monoclinic ZnLi2SiSe4 (Pc, no. 7) was studied in r²SCAN shifted to the HSE06 gap, where its refractive index at 589 nm (perpendicular to the ab plane) equals 2.34, its refractive index at 589 nm (along b) equals 2.37 and its refractive index at 589 nm (along a) equals 2.37.
Within r²SCAN+U+rVV10 shifted to the HSE06 gap, monoclinic TiCsBr3 (C2/m, no. 12) is found to have a refractive index at 589 nm (nearly perpendicular to the bc plane) of 1.88, a refractive index at 589 nm (at 8° from b) of 1.89 and a refractive index at 589 nm (at 3° from c) of 2.06.
Ca2MgTeO6 (P21/c) was studied in r²SCAN shifted to the HSE06 gap, where its refractive index at 589 nm (at 19° from c) equals 1.85, its refractive index at 589 nm (along b) equals 1.85 and its refractive index at 589 nm (at 16° from a) equals 1.86.
tetragonal AlMoO9P2 (P4/ncc, no. 130) was studied in r²SCAN+U shifted to the HSE06 gap, where its refractive index at 589 nm (across c) equals 1.75 and its refractive index at 589 nm (along c) equals 1.82.
Within r²SCAN+rVV10 shifted to the HSE06 gap, monoclinic Ba2PH (P21/c, no. 14) is found to have a refractive index at 589 nm (at 30° from a) of 3.00, a refractive index at 589 nm (along b) of 3.22 and a refractive index at 589 nm (at 44° from c) of 3.27.
monoclinic MoBaTl2Cl8 (P2/m, no. 10) was studied in r²SCAN+U+rVV10 shifted to the HSE06 gap, where its refractive index at 589 nm (at 27° from c) equals 1.13, its refractive index at 589 nm (along b) equals 1.70 and its refractive index at 589 nm (at 11° from a) equals 2.05.
C26H32N2O2 (P1) was studied in r²SCAN+rVV10 shifted to the HSE06 gap, where its refractive index at 589 nm (at 39° from c) equals 1.57, its refractive index at 589 nm (at 17° from a) equals 1.81 and its refractive index at 589 nm (at 25° from b) equals 2.01.
Within r²SCAN+rVV10 shifted to the HSE06 gap, monoclinic ZrTl2SeS2 (P21/m, no. 11) is found to have a refractive index at 589 nm (at 17° from c) of 3.32, a refractive index at 589 nm (at 24° from a) of 3.58 and a refractive index at 589 nm (along b) of 3.61.
monoclinic PuYCl6 (C2, no. 5) was studied in r²SCAN+rVV10 shifted to the HSE06 gap, where its refractive index at 589 nm (nearly perpendicular to the ab plane) equals 1.68, its refractive index at 589 nm (at 8° from a) equals 1.72 and its refractive index at 589 nm (along b) equals 1.73.
monoclinic Na2TiB2O6 (C2/m, no. 12) was studied in r²SCAN shifted to the HSE06 gap, where its refractive index at 589 nm (at 16° from c) equals 1.78, its refractive index at 589 nm (along b) equals 1.91 and its refractive index at 589 nm (at 12° from a) equals 1.98.
orthorhombic NaK2RbH4 (Cmcm, no. 63) was studied in r²SCAN shifted to the HSE06 gap, where its refractive index at 589 nm (along a) equals 1.62, its refractive index at 589 nm (along b) equals 1.63 and its refractive index at 589 nm (along c) equals 1.63.
Within r²SCAN+U shifted to the HSE06 gap, triclinic Mo2P3O12 (P-1, no. 2) is found to have a refractive index at 589 nm (at 59° from b) of 1.96, a refractive index at 589 nm (at 52° from a) of 2.04 and a refractive index at 589 nm (at 30° from c) of 2.12.
Within r²SCAN+rVV10 shifted to the HSE06 gap, BiRhCl6 (C2) is found to have a refractive index at 589 nm (nearly perpendicular to the ab plane) of 2.13, a refractive index at 589 nm (along b) of 2.22 and a refractive index at 589 nm (at 6° from a) of 2.22.
trigonal TiPdTeO6 (P-31c, no. 163) was studied in r²SCAN shifted to the HSE06 gap, where its refractive index at 589 nm (across c) equals 2.42 and its refractive index at 589 nm (along c) equals 2.35.
Na2UPu2Se6 (C2/m) was studied in r²SCAN+rVV10 shifted to the HSE06 gap, where its refractive index at 589 nm (nearly perpendicular to the ab plane) equals 2.34, its refractive index at 589 nm (at 4° from a) equals 3.40 and its refractive index at 589 nm (along b) equals 3.86.
orthorhombic FeCuPb2Sr2O6 (Pmc21, no. 26) was studied in r²SCAN+U shifted to the HSE06 gap, where its refractive index at 589 nm (along a) equals 2.55, its refractive index at 589 nm (along b) equals 2.42 and its refractive index at 589 nm (along c) equals 2.44.
triclinic CH7N5O3 (P-1, no. 2) was studied in r²SCAN+rVV10 shifted to the HSE06 gap, where its refractive index at 589 nm (at 29° from b) equals 1.43, its refractive index at 589 nm (at 62° from b) equals 1.73 and its refractive index at 589 nm (at 33° from c) equals 1.75.
Within r²SCAN shifted to the HSE06 gap, monoclinic ZnCu2SiTe2Se2 (C2, no. 5) is found to have a refractive index at 589 nm (at 7° from c) of 3.33, a refractive index at 589 nm (along b) of 3.36 and a refractive index at 589 nm (nearly perpendicular to the bc plane) of 3.55.
Within r²SCAN+U shifted to the HSE06 gap, triclinic Co3OF5 (P-1, no. 2) is found to have a refractive index at 589 nm (at 25° from c) of 1.64, a refractive index at 589 nm (at 54° from b) of 1.79 and a refractive index at 589 nm (at 53° from a) of 2.39.
Within r²SCAN shifted to the HSE06 gap, rhombohedral Tl6PoO6 (R-3, no. 148) is found to have a refractive index at 589 nm (across c) of 2.99 and a refractive index at 589 nm (along c) of 2.88.
rhombohedral K2CdC2O6 (R-3m, no. 166) was studied in r²SCAN shifted to the HSE06 gap, where its refractive index at 589 nm (across c) equals 1.69 and its refractive index at 589 nm (along c) equals 1.53.
Within r²SCAN+rVV10 shifted to the HSE06 gap, monoclinic UCaBr6 (C2/c, no. 15) is found to have a refractive index at 589 nm (perpendicular to the ab plane) of 1.81, a refractive index at 589 nm (along a) of 1.84 and a refractive index at 589 nm (along b) of 1.84.
Within r²SCAN shifted to the HSE06 gap, CaTe2O5 (P21/c) is found to have a refractive index at 589 nm (along b) of 1.91, a refractive index at 589 nm (at 40° from a) of 1.93 and a refractive index at 589 nm (at 15° from c) of 2.04.
C10H14O2 (P21) was studied in r²SCAN+rVV10 shifted to the HSE06 gap, where its refractive index at 589 nm (nearly perpendicular to the bc plane) equals 1.55, its refractive index at 589 nm (along b) equals 1.75 and its refractive index at 589 nm (at 9° from c) equals 1.82.